Relaxed structures from a DFT study of the Ga vacancy at the Ga core of the 30° Shockley partial in GaSb (F-43m)

They can include metastable forms and reference structures, such as a clean host or a free molecule. Learned potentials proposed many of the starting structures, and made any amorphous part.

The defect in the dipole's cell (Ga287Sb288, charge -1), relaxed in r2SCAN:
575
Lattice="23.1983 -21.2788 1.0439 21.9976 21.2788 -0.9209 0 0 17.3492" pbc="T T T"
Sb 13.514 10.184 -0.384
Ga 16.04 11.063 -0.251
Ga 31.082 11.056 -0.309
Sb 18.607 6.64 -0.193
Sb 26.14 6.619 -0.152
Ga 21.119 7.514 -0.156
Ga 28.637 7.499 -0.208
Sb 21.086 10.169 -0.177
Sb 28.596 10.152 -0.223
Ga 23.594 11.047 -0.17
Sb 16.06 13.726 -0.229
Ga 18.584 14.604 -0.152
Ga 26.091 14.587 -0.169
Sb 23.721 3.084 -0.062
Ga 18.677 3.986 -0.118
Ga 26.219 3.965 -0.083
Sb 23.59 13.704 -0.14
Sb 26.117 17.244 -0.095
Sb 18.64 17.262 -0.069
Ga 21.164 18.153 -0.04
Sb 21.356 -0.447 0.087
Sb 29.063 -0.421 0.107
Ga 23.852 0.431 0.079
Ga 16.464 0.451 0.065
Ga 21.505 -3.099 0.201
Sb 14.02 -0.481 0.151
Ga 31.634 0.463 0.159
Ga 14.037 -3.144 0.303
Ga 29.093 -3.076 0.297
Sb 31.695 -7.498 0.442
Ga 11.61 -6.828 0.496
Ga 34.202 -6.527 0.544
Sb 11.627 -4.213 0.504
Sb 34.25 -3.85 0.479
Sb 9.08 -7.588 0.639
Ga 6.605 -3.131 0.766
Ga 36.816 -2.917 0.853
Sb 6.644 -0.452 0.925
Ga 4.205 0.48 1.034
Sb 36.656 -0.264 1.137
Sb 44.569 -0.458 1.174
Ga 42.083 0.437 1.232
Sb 4.561 3.121 1.294
Ga 7.117 3.989 1.368
Sb 7.176 6.65 1.475
Ga 37.215 4.066 1.556
Sb 37.353 6.7 1.63
Ga 9.713 7.503 1.692
Sb 34.894 2.866 1.78
Sb 12.361 3.046 1.831
Ga 32.382 7.546 1.808
Sb 32.347 10.19 1.832
Ga 12.253 11.107 1.756
Sb 14.812 6.638 1.865
Sb 29.901 6.627 1.948
Sb 17.309 10.18 1.932
Sb 10.364 -0.673 2
Ga 14.869 3.978 1.953
Ga 29.974 3.968 2.009
Sb 22.379 6.625 2.022
Ga 17.331 7.521 1.959
Ga 24.883 7.502 2.014
Sb 24.845 10.156 1.995
Ga 27.345 11.034 1.952
Ga 19.826 11.056 1.988
Sb 19.835 13.714 2.018
Sb 27.332 13.687 1.98
Ga 22.347 14.597 2.039
Sb 19.949 3.093 2.075
Sb 27.484 3.082 2.087
Ga 22.453 3.971 2.09
Sb 22.395 17.254 2.119
Ga 24.903 18.15 2.102
Sb 25.163 -0.451 2.236
Ga 27.669 0.426 2.205
Ga 22.754 -17.269 2.333
Sb 17.617 -0.448 2.293
Ga 12.734 0.439 2.263
Ga 20.106 0.444 2.252
Sb 20.253 -18.17 2.355
Sb 22.827 -14.612 2.419
Ga 25.337 -13.724 2.434
Ga 22.834 -6.636 2.441
Sb 22.781 -3.982 2.378
Ga 17.757 -3.101 2.397
Ga 25.286 -3.104 2.387
Sb 33.04 -0.26 2.371
Ga 17.841 -13.705 2.474
Sb 17.854 -11.055 2.51
Sb 25.368 -11.065 2.47
Ga 20.35 -10.171 2.466
Ga 27.883 -10.178 2.52
Sb 20.333 -7.518 2.454
Sb 27.887 -7.518 2.499
Ga 15.315 -6.661 2.532
Sb 15.275 -4.006 2.48
Sb 30.397 -3.955 2.49
Ga 30.403 -6.614 2.582
Ga 10.336 -3.262 2.61
Ga 32.879 -2.908 2.55
Sb 32.939 -11.096 2.688
Ga 12.85 -10.222 2.654
Sb 12.835 -7.579 2.689
Sb 35.466 -7.494 2.741
Ga 7.826 -6.716 2.822
Sb 7.84 -4.072 2.88
Ga 37.992 -6.623 2.963
Sb 38.032 -3.961 3.016
Ga 8.105 0.454 2.986
Ga 40.571 -3.106 3.142
Sb 3.042 -0.46 3.208
Ga 38.199 0.474 3.217
Sb 40.711 -0.436 3.335
Ga 0.566 0.453 3.266
Sb 8.431 3.069 3.523
Sb 38.501 3.125 3.659
Ga 33.659 4.048 3.798
Ga 36.108 7.547 3.82
Ga 10.998 3.886 3.922
Sb 10.994 6.576 3.894
Sb 33.614 6.687 3.966
Ga 13.515 7.505 4.008
Sb 13.515 10.183 3.952
Ga 31.097 11.052 4.018
Sb 18.602 6.632 4.144
Ga 28.644 7.51 4.116
Sb 28.602 10.163 4.111
Ga 16.036 11.073 4.085
Sb 16.048 13.741 4.101
Sb 16.156 3.092 4.165
Sb 31.212 3.087 4.182
Ga 18.672 3.975 4.222
Ga 26.217 3.965 4.241
Sb 26.148 6.622 4.18
Ga 21.115 7.509 4.181
Sb 21.088 10.166 4.158
Ga 23.596 11.048 4.166
Sb 23.603 13.706 4.194
Ga 18.573 14.609 4.182
Ga 26.107 14.593 4.166
Sb 26.154 17.253 4.238
Ga 31.344 0.407 4.251
Sb 23.723 3.085 4.269
Sb 18.625 17.269 4.26
Ga 21.145 18.157 4.296
Sb 28.859 -0.46 4.432
Sb 21.404 -0.45 4.407
Ga 16.299 0.447 4.431
Ga 23.894 0.434 4.389
Sb 23.992 -18.163 4.493
Ga 18.999 -17.275 4.537
Ga 26.513 -17.263 4.515
Ga 21.515 -3.103 4.535
Sb 13.796 -0.475 4.544
Sb 19.072 -14.615 4.624
Sb 26.589 -14.606 4.606
Ga 21.571 -13.725 4.594
Sb 21.595 -11.067 4.631
Ga 24.101 -10.183 4.634
Sb 24.09 -7.527 4.62
Ga 19.075 -6.645 4.624
Sb 19.022 -3.991 4.563
Sb 26.555 -3.994 4.581
Ga 14.011 -3.125 4.643
Ga 29.068 -3.108 4.613
Ga 29.113 -13.726 4.677
Sb 29.152 -11.062 4.702
Ga 16.6 -10.186 4.691
Sb 16.582 -7.535 4.685
Ga 26.601 -6.649 4.651
Sb 14.115 -11.095 4.788
Ga 31.677 -10.179 4.829
Sb 31.692 -7.505 4.777
Ga 11.548 -6.652 4.842
Sb 34.216 -3.896 4.769
Ga 34.213 -6.573 4.883
Sb 11.524 -3.981 4.856
Sb 9.074 -7.578 4.974
Ga 6.667 -3.145 5.096
Ga 36.766 -3.099 5.203
Sb 6.912 -0.478 5.203
Ga 4.41 0.451 5.324
Sb 44.451 -0.451 5.508
Sb 37.085 -0.438 5.512
Ga 41.951 0.451 5.548
Sb 4.591 3.109 5.62
Ga 7.133 3.981 5.687
Sb 7.188 6.645 5.8
Ga 37.353 4.049 5.886
Ga 34.802 0.698 5.995
Sb 37.353 6.692 5.975
Ga 9.721 7.5 6.023
Sb 34.83 3.294 6.08
Ga 12.255 11.097 6.096
Sb 12.325 3.027 6.188
Sb 14.801 6.621 6.208
Ga 32.371 7.543 6.153
Sb 32.346 10.188 6.173
Ga 14.851 3.954 6.298
Ga 29.943 3.984 6.321
Sb 29.886 6.638 6.287
Ga 17.323 7.511 6.295
Ga 24.886 7.499 6.346
Sb 17.307 10.173 6.261
Sb 24.845 10.153 6.33
Ga 27.344 11.029 6.29
Ga 19.825 11.051 6.32
Sb 19.838 13.711 6.343
Sb 27.327 13.68 6.323
Sb 19.956 3.091 6.41
Sb 27.462 3.084 6.425
Ga 22.458 3.969 6.426
Sb 22.383 6.623 6.356
Ga 22.351 14.597 6.367
Sb 22.403 17.255 6.439
Ga 24.911 18.157 6.422
Ga 20.133 0.442 6.548
Sb 17.65 -0.453 6.564
Sb 25.109 -0.459 6.595
Sb 32.549 -0.464 6.558
Ga 27.592 0.43 6.572
Sb 20.226 -18.168 6.691
Ga 22.738 -17.27 6.67
Sb 22.77 -3.99 6.72
Ga 17.759 -3.106 6.721
Ga 25.273 -3.111 6.726
Sb 22.816 -14.613 6.755
Ga 17.846 -13.711 6.811
Ga 25.327 -13.722 6.773
Sb 25.362 -11.065 6.807
Ga 20.347 -10.178 6.807
Sb 20.325 -7.524 6.798
Sb 27.879 -7.526 6.837
Ga 22.826 -6.644 6.783
Sb 15.278 -4.011 6.8
Sb 30.366 -3.979 6.831
Ga 12.575 0.423 6.764
Sb 17.849 -11.06 6.852
Ga 27.88 -10.185 6.86
Ga 15.32 -6.666 6.856
Ga 30.399 -6.641 6.921
Ga 32.901 -3.098 6.905
Sb 32.941 -11.1 7.024
Ga 12.848 -10.227 6.953
Sb 12.838 -7.585 6.953
Sb 35.468 -7.505 7.091
Ga 10.308 -3.259 7.135
Ga 7.821 -6.727 7.166
Ga 37.994 -6.638 7.314
Sb 7.819 -4.087 7.253
Sb 38.027 -3.97 7.4
Ga 40.574 -3.114 7.485
Sb 3.08 -0.449 7.456
Ga 0.594 0.455 7.52
Ga 7.941 0.479 7.488
Sb 10.294 -0.666 7.747
Sb 40.714 -0.445 7.731
Ga 38.214 0.485 7.836
Sb 8.394 3.091 7.879
Sb 38.497 3.138 8.061
Sb 10.985 6.582 8.236
Ga 36.108 7.563 8.171
Ga 10.978 3.897 8.271
Ga 33.613 4.044 8.339
Sb 33.613 6.691 8.317
Ga 13.511 7.502 8.347
Sb 13.517 10.178 8.291
Ga 16.042 11.059 8.418
Ga 31.083 11.052 8.351
Sb 16.065 13.725 8.437
Sb 16.176 3.088 8.502
Sb 31.161 3.118 8.516
Sb 18.61 6.637 8.479
Sb 26.137 6.619 8.521
Ga 21.122 7.511 8.517
Ga 28.633 7.502 8.465
Sb 21.088 10.167 8.493
Sb 28.595 10.154 8.451
Ga 23.596 11.045 8.502
Sb 23.592 13.702 8.53
Ga 18.589 14.6 8.514
Ga 26.092 14.586 8.503
Sb 23.716 3.082 8.613
Ga 18.681 3.983 8.557
Ga 26.211 3.965 8.59
Sb 26.118 17.243 8.575
Sb 18.648 17.258 8.59
Ga 21.171 18.154 8.625
Ga 23.843 0.429 8.748
Ga 16.47 0.451 8.741
Ga 31.321 0.475 8.71
Sb 23.999 -18.164 8.816
Ga 26.522 -17.267 8.836
Sb 14.024 -0.481 8.827
Sb 21.35 -0.45 8.76
Sb 28.856 -0.46 8.755
Ga 19.008 -17.274 8.887
Sb 26.593 -14.61 8.933
Ga 21.571 -13.728 8.935
Sb 19.006 -3.987 8.904
Sb 26.55 -3.994 8.918
Ga 21.501 -3.103 8.876
Sb 19.069 -14.614 8.969
Ga 29.12 -13.739 9.007
Sb 21.596 -11.07 8.97
Sb 29.153 -11.072 9.039
Ga 16.591 -10.186 9.031
Ga 24.102 -10.185 8.974
Sb 16.566 -7.533 9.027
Sb 24.091 -7.528 8.958
Ga 19.061 -6.642 8.965
Ga 26.602 -6.65 8.99
Ga 14.038 -3.144 8.978
Ga 29.063 -3.111 8.966
Sb 14.093 -11.065 9.125
Sb 31.688 -7.512 9.121
Ga 31.678 -10.187 9.167
Ga 11.61 -6.829 9.171
Ga 34.21 -6.583 9.228
Sb 11.628 -4.214 9.18
Sb 34.228 -3.9 9.155
Sb 9.081 -7.591 9.308
Ga 6.606 -3.131 9.437
Ga 36.777 -3.035 9.582
Sb 6.644 -0.452 9.591
Ga 4.205 0.48 9.694
Sb 44.569 -0.455 9.817
Ga 42.085 0.447 9.867
Sb 36.904 -0.383 10.013
Sb 4.562 3.12 9.965
Ga 7.118 3.988 10.041
Sb 7.177 6.649 10.15
Ga 37.311 4.055 10.282
Sb 37.35 6.694 10.323
Ga 9.714 7.499 10.368
Ga 12.256 11.093 10.435
Sb 12.362 3.046 10.506
Sb 34.828 3.22 10.512
Sb 14.814 6.636 10.541
Ga 32.358 7.573 10.493
Sb 32.34 10.21 10.505
Ga 14.87 3.977 10.628
Sb 29.888 6.634 10.63
Ga 17.333 7.517 10.63
Sb 17.313 10.175 10.601
Ga 27.345 11.035 10.629
Sb 10.363 -0.672 10.674
Ga 29.953 3.977 10.721
Sb 22.381 6.624 10.698
Ga 24.885 7.5 10.692
Sb 24.845 10.155 10.67
Ga 19.829 11.053 10.658
Sb 19.84 13.711 10.686
Sb 27.331 13.687 10.655
Ga 22.35 14.596 10.709
Sb 19.952 3.092 10.753
Sb 27.468 3.084 10.77
Ga 22.456 3.969 10.771
Sb 22.399 17.253 10.787
Ga 24.905 18.15 10.771
Sb 25.125 -0.457 10.925
Sb 32.514 -0.439 10.901
Ga 12.733 0.438 10.937
Ga 20.115 0.443 10.935
Ga 27.61 0.431 10.916
Sb 20.253 -18.169 11.029
Ga 22.757 -17.27 11.002
Sb 17.623 -0.447 10.972
Sb 22.826 -14.613 11.092
Ga 25.337 -13.728 11.108
Sb 25.364 -11.069 11.145
Ga 20.347 -10.178 11.143
Sb 20.327 -7.524 11.13
Ga 22.828 -6.642 11.118
Sb 22.772 -3.988 11.055
Ga 17.758 -3.101 11.073
Ga 25.276 -3.11 11.069
Ga 17.845 -13.711 11.157
Sb 17.85 -11.06 11.188
Ga 27.88 -10.189 11.196
Sb 27.875 -7.53 11.176
Ga 15.315 -6.66 11.207
Sb 15.276 -4.005 11.155
Sb 30.351 -3.985 11.178
Ga 32.861 -3.062 11.247
Ga 12.851 -10.223 11.333
Ga 30.392 -6.644 11.264
Ga 10.334 -3.261 11.284
Sb 32.94 -11.1 11.366
Sb 12.835 -7.579 11.364
Sb 35.477 -7.508 11.429
Ga 34.817 0.708 11.369
Ga 7.826 -6.717 11.493
Ga 38.01 -6.653 11.642
Sb 7.839 -4.072 11.552
Sb 38.064 -3.993 11.722
Ga 8.099 0.452 11.658
Ga 40.611 -3.128 11.817
Sb 3.047 -0.459 11.867
Ga 0.575 0.455 11.919
Sb 40.882 -0.471 12.029
Ga 38.414 0.396 12.106
Sb 8.429 3.067 12.198
Sb 38.537 3.084 12.386
Ga 36.116 7.553 12.522
Ga 10.997 3.884 12.596
Sb 10.993 6.574 12.57
Sb 13.516 10.179 12.633
Ga 33.642 4.165 12.689
Sb 33.594 6.774 12.663
Ga 13.515 7.501 12.684
Ga 31.093 11.059 12.701
Sb 16.156 3.092 12.841
Sb 18.602 6.633 12.82
Ga 28.644 7.51 12.81
Sb 21.087 10.168 12.833
Sb 28.601 10.164 12.79
Ga 23.596 11.049 12.841
Ga 16.041 11.058 12.757
Sb 16.061 13.72 12.78
Ga 26.105 14.595 12.841
Sb 31.222 3.09 12.87
Ga 18.672 3.976 12.899
Ga 26.222 3.964 12.94
Sb 26.148 6.621 12.862
Ga 21.115 7.51 12.857
Sb 23.601 13.708 12.869
Ga 18.584 14.594 12.858
Sb 18.643 17.25 12.943
Sb 26.151 17.255 12.913
Sb 23.727 3.086 12.954
Ga 21.158 18.15 12.971
Sb 28.832 -0.453 13.126
Sb 21.412 -0.447 13.097
Ga 16.299 0.447 13.107
Ga 23.904 0.435 13.099
Ga 31.308 0.412 13.101
Sb 23.994 -18.161 13.163
Ga 19.017 -17.275 13.222
Ga 26.515 -17.262 13.186
Sb 19.023 -3.989 13.24
Ga 21.516 -3.1 13.215
Sb 13.795 -0.474 13.218
Sb 19.08 -14.615 13.306
Sb 26.591 -14.605 13.28
Ga 21.578 -13.725 13.271
Sb 21.597 -11.067 13.308
Ga 24.103 -10.182 13.31
Sb 24.089 -7.526 13.296
Ga 19.077 -6.642 13.301
Ga 26.6 -6.648 13.33
Sb 26.552 -3.993 13.26
Ga 14.011 -3.123 13.318
Ga 29.062 -3.101 13.318
Ga 29.115 -13.724 13.352
Sb 29.155 -11.06 13.379
Ga 16.604 -10.181 13.37
Sb 16.584 -7.531 13.361
Sb 14.121 -11.09 13.466
Ga 31.681 -10.176 13.506
Sb 31.699 -7.5 13.457
Ga 11.546 -6.648 13.516
Sb 11.522 -3.977 13.53
Sb 34.247 -3.875 13.473
Sb 9.071 -7.572 13.649
Ga 34.221 -6.559 13.557
Ga 6.664 -3.146 13.771
Ga 36.827 -3.07 13.895
Sb 6.904 -0.477 13.877
Ga 34.93 0.697 13.895
Ga 4.4 0.452 13.999
Sb 44.524 -0.46 14.187
Sb 37.238 -0.46 14.313
Ga 42.055 0.451 14.252
Sb 4.588 3.11 14.294
Ga 7.131 3.98 14.361
Sb 7.187 6.645 14.475
Ga 37.356 4.035 14.595
Sb 37.367 6.682 14.662
Ga 9.72 7.502 14.698
Sb 34.879 3.206 14.783
Ga 12.253 11.109 14.77
Sb 12.322 3.027 14.862
Sb 14.8 6.62 14.884
Ga 32.364 7.571 14.871
Sb 17.306 10.172 14.941
Sb 32.342 10.209 14.859
Ga 14.849 3.954 14.973
Ga 29.977 3.966 15.038
Sb 22.382 6.626 15.033
Sb 29.895 6.627 14.971
Ga 17.322 7.511 14.971
Ga 24.885 7.501 15.026
Sb 24.843 10.155 15.007
Ga 27.343 11.032 14.968
Ga 19.825 11.051 14.998
Sb 19.838 13.709 15.028
Sb 27.325 13.683 14.999
Ga 22.35 14.596 15.045
Sb 19.955 3.094 15.087
Sb 27.487 3.081 15.115
Ga 22.457 3.972 15.106
Sb 22.403 17.254 15.123
Ga 24.91 18.157 15.101
Sb 17.649 -0.451 15.241
Sb 32.796 -0.356 15.199
Ga 20.13 0.445 15.23
Ga 22.75 -17.265 15.345
Sb 25.156 -0.449 15.299
Ga 27.66 0.429 15.321
Sb 20.246 -18.163 15.376
Sb 22.826 -14.608 15.432
Ga 25.334 -13.715 15.448
Sb 22.778 -3.983 15.397
Ga 17.76 -3.104 15.397
Ga 25.282 -3.102 15.411
Ga 12.57 0.423 15.438
Ga 17.851 -13.706 15.492
Sb 17.855 -11.055 15.528
Sb 25.369 -11.057 15.482
Ga 20.352 -10.173 15.483
Ga 27.886 -10.173 15.536
Sb 20.33 -7.519 15.474
Sb 27.891 -7.512 15.511
Ga 15.321 -6.662 15.531
Ga 22.832 -6.637 15.461
Sb 15.278 -4.008 15.474
Sb 30.398 -3.946 15.51
Ga 12.848 -10.218 15.628
Sb 12.838 -7.578 15.625
Ga 30.41 -6.611 15.596
Ga 32.922 -3.003 15.582
Sb 32.942 -11.097 15.701
Sb 35.468 -7.492 15.77
Ga 7.819 -6.726 15.845
Ga 10.306 -3.258 15.81
Sb 7.816 -4.085 15.929
Ga 38.004 -6.65 15.986
Sb 38.047 -3.998 16.08
Sb 3.088 -0.45 16.145
Ga 40.587 -3.124 16.159
Ga 0.606 0.455 16.224
Ga 7.934 0.479 16.165
Sb 10.289 -0.665 16.422
Sb 40.826 -0.466 16.404
Ga 38.35 0.413 16.605
Sb 8.391 3.091 16.554
Sb 38.524 3.105 16.751
Ga 36.109 7.582 16.842
Ga 10.975 3.897 16.945
Sb 10.983 6.583 16.911
Sb 33.64 6.662 16.984
Ga 13.508 7.507 17.021
Ga 33.731 4.007 17.087
Sb 16.173 3.089 17.177
Sb 31.248 3.102 17.201
Sb 24.001 -18.162 17.497
Ga 26.522 -17.265 17.514
Ga 19.001 -17.267 17.566
Sb 19.082 -14.609 17.645
Sb 26.595 -14.608 17.609
Ga 21.578 -13.72 17.61
Sb 21.605 -11.062 17.646
Ga 24.11 -10.174 17.649
Sb 24.105 -7.516 17.633
Ga 19.065 -6.637 17.639
Sb 19.009 -3.983 17.578
Sb 26.578 -3.973 17.591
Ga 29.121 -13.734 17.682
Sb 29.156 -11.066 17.714
Ga 16.595 -10.178 17.705
Sb 16.57 -7.526 17.7
Ga 26.617 -6.63 17.664
Sb 14.098 -11.051 17.795
Ga 31.678 -10.174 17.84
